DFT-r2SCAN run on M-fergusonite terbium niobate finished: C46 = 0.3 GPa
r2SCAN+U run on monoclinic Bi₂CuPtO₆ (P2₁/c) finished: number of electrons in occupied 6s states per Bi atom = 1.8, band center ε_6s − E_VBM of occupied Bi states = -8.93 eV, number of electrons in occupied 6p states per Bi atom = 1.3, band center ε_6p − E_VBM of occupied Bi states = -4.15 eV, number of electrons in occupied 3d states per Cu atom = 9.2, band center ε_3d − E_VBM of occupied Cu states = -4.07 eV
DFT-r2SCAN run on MgPd15Sb4 (P4/mmm) finished: electric field gradient Vzz at Mg = 0.32 ×10²¹ V/m², electric field gradient asymmetry η at the magnesium nucleus = 0.00, absolute value of eQV_zz/h at the magnesium nucleus = 1.55 MHz, maximum magnesium nuclear quadrupole resonance (NQR) frequency = 0.466 MHz
DFT-r2SCAN run on YTeCl (Pmmn) finished: r2SCAN band gap without spin-orbit coupling = 1.52 eV
DFT-r2SCAN run on hexagonal Pt₃TeO₈ (P6₃mc) finished: B/G = 2.90, longitudinal elastic wave velocity (vl) = 3.72 km s⁻¹, shear-wave speed cs = 1.81 km s⁻¹, mean acoustic wave velocity = 2.03 km s⁻¹, Debye temperature TD = 259 K, amorphous limit of the lattice thermal conductivity = 0.75 W/(m·K)
r2SCAN+rVV10 run on Ca3CdBr8 (R-3m) finished: ab-plane effective electron mass = 0.42 mₑ
DFT-r2SCAN run on Sc14ZrNb (Amm2) finished: mean atoms-in-molecules (AIM) charge on Sc = 0.47 e, mean atoms-in-molecules (AIM) charge on Zr = -2.32 e, mean atoms-in-molecules (AIM) charge on Nb = -3.50 e
r2SCAN+U run on Mn2Rh2O7 (Fd-3m) finished: volume per atom = 11 Å³/atom
r2SCAN+rVV10 shifted to the HSE06 gap run on triclinic C₁₂H₁₄N₁₀O (P1̄) finished: refractive index in the long-wavelength limit = 1.80, high-frequency dielectric constant ε∞ = 3.23, optical constant n at 589 nm = 1.85, birefringence Δn at long wavelengths = 0.339, Δn(589 nm) = 0.377, Abbe number (νd) = 21
DFT-r2SCAN run on Sc6Co2Rh (Immm) finished: d ln μ/d ln V of the magnetic moment μ = 3.97, bulk modulus −V(∂P/∂V) = 86.5 GPa
DFT-r2SCAN run on trigonal Ba₃SrMg₈ (P3m1) finished: volume per atom = 33 Å³/atom
r2SCAN+rVV10 run on orthorhombic K₂PdI₂Br₂ (Pmm2) finished: E_above_hull = 64 meV/atom, cohesive energy per atom = 2.92 eV per atom, mass density = 3.90 g cm⁻³, formation energy E_f calculated with spin–orbit coupling (SOC) = -1.175 eV per atom